Task: estimate the r²SCAN result for V3C2P [P63/mmc].
Answer: reflectance at 450 nm 47 %, reflectance at 550 nm 50 %, reflectance at 633 nm 60 % and reflectance at 650 nm 61 %